{"compound": "NaLi3Hg2O4", "space_group": "Pm", "method": "r²SCAN", "cell volume per atom [Å3/atom]": 14}
{"compound": "La8Cu8MnO17", "space_group": "P3m1", "method": "r2SCAN+U", "G-modulus [GPa]": 27, "Young's modulus E [GPa]": 75}
{"compound": "CoZn2Si", "space_group": "P4/nmm, no. 129", "method": "r²SCAN", "mass density [g/cc]": 6.54, "decomposition energy (negative if stable) [meV atom⁻¹]": 174, "cohesive energy per atom [eV atom⁻¹]": 3.15, "D(EF) [per eV per atom]": 0.42}
{"compound": "Co3Ga2", "space_group": "R-3m, no. 166", "method": "GGA-PBEsol", "magnetic moment [μB/atom]": 0.7}
{"compound": "ThFe2B2", "space_group": "I4/mmm, no. 139", "method": "r²SCAN", "E_f [eV atom⁻¹]": -0.3}
{"compound": "Gd2MoO5", "space_group": "I4/m", "method": "r²SCAN", "magnetic moment [μB/atom]": 0.0}
{"compound": "CoGaNbO6", "space_group": "P321, no. 150", "method": "r2SCAN+U", "cell volume per atom [Å3/atom]": 10}
{"compound": "PrCuO3", "space_group": "R-3c, no. 167", "method": "r2SCAN+U", "incompressibility [GPa]": 180}